Computed values

## CNH6F (space group R3m, no. 160), biaxial ε∥ = +0.5%, (0001) plane
PBEsol+D3(BJ) results
remark: without LO-TO splitting
top optical phonon: 3013 cm⁻¹

## CaGaH5 (space group F-43m, no. 216)
GGA-PBEsol results
mean electron mass: 0.37 electron masses

## Y3InS6 (space group R3)
GGA-PBEsol results
energy of formation: -1.71 eV per atom

## AgCoS2 (space group C2/m, no. 12)
SCAN+rVV10 results
volume: 16.9 Å³ per atom